DFT (r2SCAN) run on N on O's site near the interface of amorphous SiO2 on amorphous InGaZnO4, 0.8 Å into the amorphous InGaZnO4 from interface 1, at a site bonded to 1 Ga + 1 In + 1 Si (remark: one site in one model; one charge is only metastable; the glass itself may hold the carrier; includes a wider rearrangement of the stack; not converged with the cell's size; the same calculation in HSE06 missed its lab check) finished: (+3/+2) charge transition level above the a-InGaZnO4 VBM = 1.60 eV